First-principles data

N,N,1-trimethylsilanamine at 300 °C; B3LYP-D3(BJ) energies with OrbMol vibrations in transition-state theory and a hole-coating simulation; log10 of the slower surface's coated share -6.12